First-principles data

PdPbRbF6 in Imma, No. 74
functional: HSE06 hybrid DFT
calculated minimum vertical gap between the valence and conduction bands: 3.03 eV

K2RbCs3Cl6 in C2/m, No. 12
functional: r2SCAN+rVV10
calculated minimum vertical gap between the valence and conduction bands: 5.50 eV

TlPd3O4 in Fm-3m
functional: HSE06 hybrid DFT
calculated minimum vertical gap between the valence and conduction bands: 2.74 eV
calculated fundamental gap including spin–orbit effects: 1.97 eV
calculated direct gap E_g,dir with spin-orbit coupling included: 1.97 eV

MnRb2I5 in I4mm, No. 107
functional: HSE06 hybrid DFT
calculated minimum vertical gap between the valence and conduction bands: 0.44 eV

NaHS3 in P21, No. 4
functional: HSE06 hybrid DFT
calculated minimum vertical gap between the valence and conduction bands: 2.87 eV
calculated fundamental gap including spin–orbit effects: 2.74 eV

Zr2Ni2AlBi in I-42d
functional: HSE06 hybrid DFT
calculated minimum vertical gap between the valence and conduction bands: 0.67 eV
calculated fundamental gap including spin–orbit effects: 0.67 eV
calculated direct gap E_g,dir with spin-orbit coupling included: 0.67 eV

PbAcO2Cl in I4mm
functional: HSE06 hybrid DFT
calculated minimum vertical gap between the valence and conduction bands: 4.16 eV
calculated fundamental gap including spin–orbit effects: 3.47 eV
calculated direct gap E_g,dir with spin-orbit coupling included: 3.97 eV

ZnLi2N2H2 in Pbcn, No. 60
functional: r2SCAN meta-GGA
calculated minimum vertical gap between the valence and conduction bands: 2.27 eV